P21/c ZrO2 with 6.25% of the cations replaced by K, charge-balanced by O vacancies at 4.69% site concentration, stress-free, one quasi-random Zr30K2O61 cell by r2SCAN+rVV10 → ⟨Z*⟩ of K 1.25 e, ⟨Z*⟩ of Zr 5.22 e, ⟨Z*⟩ of O -2.61 e